DFT results

## hydroxylated monoclinic HfO$_2$ (001) facet with 7.6 μ-OH groups per nm², surface O atom (bonded to 2 Hf, and to Mo of the adsorbate; 0.3 Å below the adsorbate-free surface's top heavy atom) beside intact adsorbed MoO2Cl2, areal coverage of 0.95 per square nanometer
r²SCAN on r²SCAN+rVV10 geometries results
O Bader charge (ground state): -1.19 e
final-state partial charge on O from Bader analysis, including the charge of the core hole: -0.76 e

## beta-Ga2O3 (C2/m), Ca on Ga's site next to a vacancy of O, charge +1, on the Ga site with 4 O at 1.84 to 1.87 Å, the O site with 3 Ga at 1.84 to 1.94 Å and the Ga site with 6 O at 1.94 to 2.07 Å, atom: O with 2 Ga at 1.80 to 1.89 Å and 1 Ca at 2.17 Å, 2.2 Å from the defect
r²SCAN results
net Bader charge on O in the ground state: -1.32 e
Δq$_{Bader}$(O) relative to the pristine bulk: -0.02 e

## ordered Hf$_{0.5}$Zr$_{0.5}$O$_2$ (Pc, no. 7), lanthanum-on-hafnium substitution adjacent to an aluminum-on-hafnium substitution, polar orthorhombic phase, Hf and Zr in alternate (001) planes, charge -2, atom: O with 2 Zr at 2.02 to 2.19 Å and 1 Hf at 2.05 Å, 2.9 Å from the defect
r²SCAN results
net Bader charge on O in the ground state: -1.30 e
Δq$_{Bader}$(O) relative to the pristine bulk: 0.04 e

## hydroxylated wurtzite ZnO(10$\bar{1}$0) with 3.0 terminal OH, 3.0 bridging OH and 3.0 H$_2$O per nm², surface O atom (bonded to H and Zn, and to Zr of the adsorbate; donating an H bond to O; level with the adsorbate-free surface's top heavy atom; one of 2 alike) beside the adsorbed product of the step O-H* + ZrCl4 → O-ZrCl3* + HCl, areal coverage of 0.75 per square nanometer
r²SCAN on r²SCAN+rVV10 geometries results
remark: the product may have lower forms
O Bader charge (ground state): -1.33 e
final-state partial charge on O from Bader analysis, including the charge of the core hole: -0.85 e
initial-state ΔBE(O 1s) range across like atoms (max − min): 0.32 eV